| formula | symmetry | system | theory | result |
|---|---|---|---|---|
| MoO₆RbSb | Ima2 | - | AMSET without the carriers' screening of phonons (r²SCAN's bands fitted to HSE06's, with spin-orbit coupling) | AMSET electron drift mobility at T = 600 K 0.0 cm²/Vs; peak n-type thermoelectric power factor S²σ at 600 K from AMSET 0.9 μW/(cm K²); n-type Seebeck coefficient S (10¹⁹ cm⁻³, 600 K, AMSET) -561 μV/K; peak n-type ZT at 600 K with an assumed lattice thermal conductivity 0.05; second-best-axis μn at 600 K computed with AMSET 0.0 cm²/Vs; Fröhlich scattering rate for electrons in the pristine material at 600 K 1051.7 per ps |
| Ca3Al3NbSi2O14 | P321 | temperature: 300, mass of: Ca, mass: 87.6 | Boltzmann equation in r²SCAN, with Ca's mass set to 87.6 | coherence fraction κC/(κP + κC) at 300 K from r2SCAN BTE calculations with one element's mass modified 41.00 %; four-phonon scattering fraction for heat-carrying modes at 300 K from the Boltzmann transport equation with r2SCAN and an altered atomic mass for one element 17.0 %; mean free path Λ50 at which the normalized cumulative κ_lat reaches 0.5 (r²SCAN BTE, one element's mass modified, T = 300 K) 1.6 nm; lattice thermal conductivity along the a axis at 300 K from the Boltzmann transport equation in r2SCAN with the atomic mass of one element changed 1.54 W/(m K); κl,b (300 K, BTE, r2SCAN, mass substitution on one element) 1.54 W/(m K); c-axis lattice thermal conductivity at 300 K from the Boltzmann transport equation in r2SCAN with the atomic mass of one element altered 1.86 W/(m K) |